First-principles data

compound	space group	functional	real part ε1 of the complex permittivity for 633 nm light	Im(ε) at 633 nm
ZrCuIn	Cmcm	r2SCAN	4.1	21
K2TlTe2	Ibam	r²SCAN+rVV10	4.0	4.7
VPdCu	P4/nmm	r2SCAN	-1.2	30
CaY2Cu3	P4/mmm	r2SCAN	-3.3	5.3
AgZn3	P63/mmc	r2SCAN	-1.3	26
Au6Zn2Ge	C2/m	r2SCAN	-19	15
LaHf5	P-62m	r2SCAN	-1.0	27
VMn2Ga5	I4/mmm	r2SCAN	5.7	30
ScAl2Sn	I4/mmm	r2SCAN	8.1	42
Mg3HfZr	P63mc	r2SCAN	-11	20
MnPd5Ag2	I4/mmm	r2SCAN	-8.4	20
Ba2Pd4InGe	P-3m1	r2SCAN	-1.9	8.0
Ba3Sn4Ge2	C2/m	r2SCAN	13	18
Nb2Cu3Zn	P63/mmc	r2SCAN	-4.6	30
YPtAl5	P4/mmm	r2SCAN	3.5	20
Ni6IrPt	P4/mmm	r2SCAN	-14	27
TiAsTe4	C2/m	r²SCAN+rVV10	4.3	14
MgCo8	I4/mmm	r2SCAN	-9.5	24
CrMnRu	Imma	r2SCAN	-5.9	43
Sr2SnBi2	P4/mbm	r²SCAN+rVV10	-0.43	14
La2ZnGa	Fm-3m	r2SCAN	-3.4	24
La2Zn5Al	Cmcm	r2SCAN	-2.3	20
Mg8Ir2Ga	C2/m	r2SCAN	-10	27
Pd6Cu3Ag2	R-3m	r2SCAN	-10	17